First-principles data

Task: estimate the r²SCAN+rVV10 result for a bilayer of WSiGeN4 (N-Ge-N-W-N-Si-N from the bottom) on WSiGeN4 (N-Si-N-W-N-Ge-N from the bottom) sliding from AbBcBbA BcCaCcB to AbBcBbA CaAbAaC stacking (atomic planes listed from the bottom, A/B/C for anions and a/b/c for cations) (remark: not checked against measurements).
Answer: sliding barrier per area 2.063 meV/Å², peak interlayer shear stress 617 MPa, 2D elastic constant C11 of one layer 547.1 N/m and 2D elastic constant C12 of one layer 160.5 N/m